Calculated properties

crystal  space group  case  functional  remark  result
monoclinic Sn4AsSeS2  P2/m  -  HSEsol  -  density of states within about 0.4 eV of the Fermi level 0.307 states/eV per atom
tetragonal Sc5As4Se  I4/m  -  HSE  -  density of states within about 0.4 eV of the Fermi level 0.183 states/eV per atom
tetragonal Ca2RhPt3Ga4  P-4m2  neutral Pt vacancy defect (Vac_Pt) (4-fold site), 30-atom cell  r²SCAN  -  density of states within about 0.4 eV of the Fermi level 0.401 states/eV per atom
orthorhombic Ta3Nb2Au  Cmmm  -  optB88-vdW  -  density of states within about 0.4 eV of the Fermi level 0.863 states/eV per atom
cubic RhPdCuIn  F-43m  neutral Pd vacancy defect (Vac_Pd), 32-atom cell  HSE  -  density of states within about 0.4 eV of the Fermi level 0.207 states/eV per atom
cubic FeIr3  Pm-3m  -  BEEF-vdW  -  density of states within about 0.4 eV of the Fermi level 1.170 states/eV per atom; spin polarisation near the Fermi level 20.84 %; largest spin moment on one atom 2.829 μB
tetragonal TiCoPtAl  I-4m2  -  HSE  doubtful: the average over energy may be far from the value at the Fermi level itself, and can even change the other way  density of states within about 0.4 eV of the Fermi level 0.129 states/eV per atom
tetragonal Cu3AlS4  I-42m  Cl substituting for S (Cl_S), 1 in 16  GGA-PBEsol  -  density of states within about 0.4 eV of the Fermi level 0.575 states/eV per atom
NbPd5Zn  P4/mmm  neutral Zn vacancy, 28-atom cell  HSE  -  density of states within about 0.4 eV of the Fermi level 0.264 states/eV per atom
L12 PdCu3  Pm-3m  -  BEEF-vdW  -  density of states within about 0.4 eV of the Fermi level 0.355 states/eV per atom
trigonal VPt3S8  P-3m1  Nb substituting for Pt (Nb_Pt) (site 1 of 2), 1 in 9  r2SCAN+rVV10  -  density of states within about 0.4 eV of the Fermi level 0.328 states/eV per atom; largest spin moment on one atom 1.332 μB
monoclinic CoNi7Si2Ge2  Pm  Al substituting for Ni (Al_Ni) (next to 1 Co, 1 Ge, 7 Ni and 4 Si), 1 in 14  r²SCAN  -  density of states within about 0.4 eV of the Fermi level 0.445 states/eV per atom